Calculations on the asymmetric 90° grain boundary (0 0 -1)/(2 -1 0) in D022 Al3Ti with PBEsol + Landauer transport (remark: the same calculation in r2SCAN missed its lab check on pure metals' clean boundaries) yield an areal resistance of 2.99 fΩ m², an average reflection probability R for electrons incident from the (0 0 -1) grain of 59.3 %, an average reflection probability R for electrons incident from the (2 -1 0) grain of 61.3 % and a Landauer conductance per unit cross-sectional area of 0.2019 ×10¹⁵ S/m².
Calculations on the initial uptake of MoO2Cl2 after the inhibitor butanal (100 Pa; a layer with a one-molecule gap in each cell wherever it stays) on W(110) (clean) vs. a-HfO2 (6.7 OH nm⁻²) (precursor at 10 Pa) with transition-state theory on rev-vdW-DF2//r2SCAN+rVV10 (no better than guessing on published processes) (remark: this method missed its lab check on sticking probabilities; first steps on ideal surfaces, not a film's selectivity; one patch of a glass that a learned potential made; this approach missed its lab check on selectivity; uptake on HfO2 is rough; uptake on W(110) may be too high) yield a log10 of the uptake selectivity for W(110) over HfO2 (ratio of rates) at 250 °C of 0.0, a log10 of the uptake selectivity for W(110) over HfO2 (ratio of rates) at 400 °C of 0.1 and a log10 of the uptake selectivity for W(110) over HfO2 (ratio of rates) at 550 °C of 0.4.
Calculations on the reaction F* + H* → HF (ligand's removal by adsorbed hydrogen; following HF → F* + H*) on pristine Ru(0001) surface (1.01 nm² cell) with RPBE//r2SCAN+rVV10 (remark: not checked against measurements) yield an energy of reaction to the separated products of 0.50 eV, an energy of reaction to the adsorbed products (desorption not included) of 0.58 eV and an energy needed to release the adsorbed product into the gas phase of -0.08 eV.
With DD-PBE0, we obtain for the O-site N dopant in amorphous InGaZnO (In/Ga/Zn = 2/1/1) (at an O site originally bonded to Ga at 1.84 Å, Zn at 1.86 Å, In at 2.14 Å) (remark: a learned potential made the glass; not checked against measurements, and a related check on crystals missed; a single hole may be bound too weakly; one site in one model; includes a lasting rearrangement of the glass) a trap depth E_c − E_t (+/0) of 0.47 eV and a trap level E_t − E_v (+/0) of 2.77 eV.
With HSE06 hybrid DFT, we obtain for O interstitial in amorphous In2O3 (at a site where it rests at charge 0 as a peroxide ion, with O bonded to In at 2.13 Å, In at 2.21 Å, and O bonded to In at 2.18 Å, In at 2.28 Å) (remark: a learned potential made the glass; not checked against measurements, and a related check on crystals missed; a single hole may be bound too weakly; one site in one model) an effective electron correlation energy (U) of -0.96 eV.
Calculations on a substitutional Hf atom in the top layer of Ta(110) with r2SCAN+rVV10 on rescaled rev-vdW-DF2 geometries (remark: the same calculation in rev-vdW-DF2 missed its lab check on pure metals) yield a substitutional formation energy E_form (Hf supplied by solid hafnium, Ta removed to solid tantalum) of -0.24 eV and an energy of segregation from the corresponding site 4.6 Å deep to this site (negative if favorable) of -0.65 eV.
With r2SCAN meta-GGA, we obtain for Zr on Nb's site in B-Nb2O5 in C2/c a number of unpaired electrons per defect of charge 0 of 1 and a number of unpaired electrons per defect of charge -1 of 0.0.
With scalar-relativistic LDA, we obtain for an isolated neutral He–O atom pair (lowest electronic state found, relative to the separate atoms) (remark: not checked against measurements) an energy relative to the separated atoms at R = 0.05 Å of 3432.0 eV, an energy relative to the separated atoms at R = 0.07 Å of 2214.3 eV, an energy relative to the separated atoms at R = 0.1 Å of 1349.5 eV, an energy relative to the separated atoms at R = 0.125 Å of 968.3 eV, an energy relative to the separated atoms at R = 0.15 Å of 724.2 eV and an energy relative to the separated atoms at R = 0.2 Å of 434.1 eV.
Calculations on dissociative ionization of gas-phase CuCl(PF3) by electron impact to give Cu(PF3)⁺ + Cl + 2e⁻ with ωB97M-V//ωB97X-D3(BJ) (remark: not checked against measurements) yield a thermodynamic threshold (T = 0 K) of 11.34 eV.
Calculations on Ti on Ga's site in α-Ga2O3 in R-3c (charge +1, no free-carrier scattering, 1e20 defects/cm³) with PBEsol (partly with r2SCAN force constants) + T-matrix and Boltzmann transport (remark: the same calculation in r2SCAN missed its lab check on dopants that give free carriers; the defect's scattering is probably a little low) yield a κ_L (⊥ c, 300 K) of 14.6 W/(m·K) and a phonon thermal conductivity parallel to the c-axis at T = 300 K of 15.1 W/(m·K).
Calculations on a 4-layer stack of InSe in AbbA CaaC AbbA BaaB stacking (sites lettered from the bottom, anions in capitals) with HSE06 on r2SCAN+rVV10 geometries (remark: not checked against measurements) yield a calculated band-gap energy of 1.51 eV.
Calculations on SrCd2Ge2 in No. 139 (r2SCAN structure) with LAK + Boltzmann transport with a constant mean free path (remark: not checked against measurements) yield an orbital magnetoresistance with the field perpendicular to the current (three-axis average, field × mean free path = 100 T nm) of 2.9 %, an orbital magnetoresistance with the field perpendicular to the current (three-axis average, field × mean free path = 1000 T nm) of 70 %, a three-axis-averaged longitudinal orbital magnetoresistance at Bλ = 100 T·nm of 1.5 % and a three-axis-averaged longitudinal orbital magnetoresistance at Bλ = 1000 T·nm of 16 %.
Calculations on gas-phase OH⁺ formation via e⁻ + Nb(OH)4 → Nb(OH)3 + OH⁺ + 2e⁻ with B2GP-PLYP-D3(BJ)//ωB97X-D3(BJ) (remark: not checked against measurements; a ground state's spin is unsure) yield a thermodynamic threshold (T = 0 K) of 17.40 eV.
Calculations on gaseous TaFCl2⁻ (doublet, anion of: dichlorofluorotantalum) with ωB97X-D3(BJ) yield a Ta–F interatomic distance of 1.882 Å, a Ta–Cl distance (center to ligand) of 2.354 Å, a Cl–Ta–Cl interatomic angle of 108 °, a smallest ∠(Cl–Ta–F) of 124 ° and a ∠(Cl–Ta–F)_max of 129 °.
With r2SCAN on r2SCAN+rVV10 geometries, we obtain for a Xe atom (no bond to the surface) of reacted XeF2 (split into Xe (with no bond to the surface) and 2 × F (on Al)) on bare NiAl(110) surface (coverage 1.08 per nm²) (remark: other products may be lower) a Bader atomic charge q(Xe) in the electronic ground state of 0.00 e.
With RPBE//rev-vdW-DF2, we obtain for the surface reaction CH3CH2I_ads → CH3CHI_ads + H_ads on single-crystal Rh(111) (remark: only an estimate, as no saddle converged; further bonds break past the saddle; the top lies below the separated reactants or products) an activation energy from the adsorbed reactant of 0.66 eV and an energy of the activated complex relative to the reactant in the gas phase of 0.34 eV.
With a collision-limit estimate on ωB97M(2)//PBE0-D3(BJ) with Lindemann falloff, we obtain for the gas-phase reaction Si2Cl6 → 2 SiCl3 (remark: not checked against measurements) a lg(k_upper / s⁻¹) at 300 °C, 100 Pa of N2 of -9.8.
With rev-vdW-DF2, we obtain for the reaction O3* → O2* + O* on Ni(111) (remark: not checked against measurements; a stray imaginary mode, so a lower structure may lie near) a reaction energy relative to isolated adsorbed species, without coadsorbate interactions of -2.51 eV.
With r2SCAN meta-GGA, we obtain for the O atom (of those within 4 Å) whose 1s level changes most at an O vacancy holding two H (charge 0) in non-crystalline InGaZnO4 formed by cooling at 3 kelvin per picosecond (remark: such values missed their lab check; a learned potential made the glass; some sites include a lasting rearrangement of the glass) a 7-site mean of the magnitude of C_Q = eQV_zz/h for O-17 of 4.63 MHz, a lower end of the range of ¹⁷O C_Q magnitudes across 7 sites of 2.15 MHz, a 7-site maximum of the magnitude of C_Q = eQV_zz/h for O-17 of 6.19 MHz and a standard deviation (1σ) of the magnitude of the ¹⁷O quadrupolar coupling constant C_Q over 7 sites of 1.62 MHz.
Calculations on wurtzite AlN with Mg on 8.33% of the cation sites and Zr on 8.33% of the cation sites ((0001) film at -3% biaxial strain, one quasi-random Al40Mg4Zr4N48 cell, single domain) with DFT (PBEsol) (remark: the same calculation in r2SCAN+rVV10 missed its lab check) yield a substrate-clamped piezoelectric constant d33,f in the out-of-plane direction of 3.81 pm/V.
With scalar-relativistic ωB97M-V, we obtain for an isolated neutral F–Os atom pair (lowest electronic state found, relative to the separate atoms) (remark: not checked against measurements) an energy relative to the separated atoms at R = 0.2 Å of 10634.4 eV, an energy relative to the separated atoms at R = 0.25 Å of 6547.2 eV, an energy relative to the separated atoms at R = 0.3 Å of 4218.9 eV, an energy relative to the separated atoms at R = 0.35 Å of 2804.3 eV, an energy relative to the separated atoms at R = 0.4 Å of 1936.9 eV and an energy relative to the separated atoms at R = 0.45 Å of 1379.9 eV.
With r2SCAN+rVV10 on rev-vdW-DF2 geometries, we obtain for an ordered monolayer of the carboxylic acid C11H5F17O2 (R-COOH → RCOO* + H*, R = 1H,1H,2H,2H-perfluorodecyl, H* on a surface anion) on anatase-type TiO2 with a clean exposed (101) plane (2.58 molecules per nm², 1 per cell) (remark: this kind of calculation missed its lab check; such changes were mostly too negative) a work function change upon coating (vacuum level shift, no band bending) of -0.55 eV.
With ωB97M-V//ωB97X-D3(BJ), we obtain for the gas-phase dissociation Cu(OH)(dmap) → Cu(dmap) + OH (dmap: 1-dimethylamino-2-propoxo) (remark: not checked against measurements) a bond dissociation energy at 0 K of 3.29 eV.
Calculations on a neutral In atom on Al's site in clean AlN(000-1) surface with aluminum adatoms in a (2×2) arrangement (1.00 nm² cell) with RPBE//r2SCAN+rVV10 (remark: r2SCAN+rVV10 missed its lab check) yield a segregation energy from the sixth atomic layer to an adatom's place (negative if favourable) of -1.80 eV, an E_seg(6→2), negative = favourable of -1.22 eV and a segregation energy from the sixth to the fourth atomic layer, negative if favourable of -0.05 eV.